Computed values

formula & symmetry & functional & remark & ħω_p of the lowest plasmon (most conductive polarisation or polarisation average) [eV] \\
\hline
HfSb & Cmcm & r²SCAN, for the best-conducting or the mean polarisation & above a zero of ε1 at 0.35 eV that is too damped to count & 17.81 \\
Fe3P & Fm-3m & r²SCAN, for the best-conducting or the mean polarisation & above a zero of ε1 at 1.10 eV that is too damped to count & 21.60 \\
Mg2CoZn3 & R-3m & r²SCAN, for the best-conducting or the mean polarisation & above a zero of ε1 at 1.19 eV that is too damped to count & 13.07 \\
MoAlSi & I4mm & r²SCAN+rVV10, for the best-conducting or the mean polarisation & above a zero of ε1 at 0.49 eV that is too damped to count & 20.42 \\
PrRuAl4 & Pmma & r²SCAN, for the best-conducting or the mean polarisation & above a zero of ε1 at 0.96 eV that is too damped to count & 15.19 \\
LuIr7 & Fm-3m & r²SCAN, for the best-conducting or the mean polarisation & - & 14.08 \\
Y4AuGa12 & Im-3m & r²SCAN, for the best-conducting or the mean polarisation & - & 14.13 \\
γ''-NbNi3 & I4/mmm & r²SCAN, for the best-conducting or the mean polarisation & above a zero of ε1 at 0.62 eV that is too damped to count & 9.68 \\
Fe13Ge2 & P-1 & r²SCAN, for the best-conducting or the mean polarisation & above a zero of ε1 at 6.57 eV that is too damped to count & 16.90 \\
U2Ga3Al & P-6m2 & r²SCAN, for the best-conducting or the mean polarisation & above a zero of ε1 at 0.36 eV that is too damped to count & 14.21 \\
ScAgSn2 & P4/mmm & r²SCAN, for the best-conducting or the mean polarisation & above a zero of ε1 at 1.58 eV that is too damped to count & 13.35 \\
Tm6Ni2Pb & Immm & r²SCAN, for the best-conducting or the mean polarisation & above a zero of ε1 at 1.34 eV that is too damped to count & 13.66 \\
Hf2CN & R-3m & r²SCAN, for the best-conducting or the mean polarisation & above a zero of ε1 at 2.32 eV that is too damped to count & 22.39 \\